Simulation summary

We ran PBEsol on ScInAl2N4 (P2/m) (+2.4% shear strain between [001] and [010]) and found that its E$_{strain}$ is 3.091 meV atom⁻¹ and its shearing stress (τ) is 4.086 GPa. We ran MACE-MPA-0 (machine-learned potential) on orthorhombic YCrO$_3$ (strained +3.6% in shear between [100] and [001]) (remark: not the ground state) and found that its E$_{strain}$ is 4.558 meV atom⁻¹ and its shearing stress (τ) is 3.529 GPa. When ordered W$_{0.5}$Mo$_{0.5}$Si$_2$ (P2, No. 3) (under biaxial strain of -3% in the (001) plane) is calculated with r²SCAN (remark: doubtful: it includes the strain energy of another functional's geometry), the E$_{strain}$ is 46.42 meV atom⁻¹. When Rb$_2$PdAgF$_6$ (I4/mmm, No. 139) (uniaxial strain ε = -1% along [001]) is calculated with PET-MAD-S 1.6 (machine-learned potential), the E$_{strain}$ is 0.439 meV atom⁻¹ and the σ (uniaxial, tension positive) is -0.893 GPa.